phenacite-type trigermanium tetranitride, neutral antisite Ge on the N sublattice (Ge_{N}) (site 2 of 2), 28-atom cell, Ge-rich / PET-OMat-S (machine-learned potential) / ΔE_f 4.0 eV